Calculated properties

Task: estimate the HSE result for interstitial hydrogen neighboring substitutional yttrium on the hafnium site in baddeleyite-type hafnium(IV) oxide (charge -1, spin 1/2, about C1 symmetry, nucleus: O with 4 Hf at 2.12 to 2.29 Å, 2.13 Å from the atom with the most spin) (remark: this charge is never the stable one).
Answer: ¹⁷O Fermi contact term -2.65 MHz, ¹⁷O anisotropic hfi parameter (A∥ − a)/2 -7.00 MHz, quadrupolar coupling constant χ of oxygen-17 -0.37 MHz, asymmetry parameter η 0.81, net unpaired spin inside the atomic Voronoi polyhedron 0.087 electrons and l = 1 component of the spin population in the atom's PAW sphere 0.020 electrons

Q: What does r2SCAN+rVV10 give for the etch step (*O)SiF2(CH3) + HF(g) + NH3(g) → *OH + NH3(g) + SiF3(CH3)(g) (HF breaking the last Si-O back bond, with NH3 as the proton's relay) on low-cristobalite SiO2(101) carrying 4.9 single silanol (≡Si–OH) sites per nm² (computational cell spanning 1.63 nm² in the surface plane) (remark: this method missed its lab check on barriers; a barrierless path may exist; a higher saddle may lie on the way; the saddle covers only a later part of the step; the saddle covers only part of the step)?
A: The backward activation energy Ea,b (adsorbed products as reference) is 0.13 eV.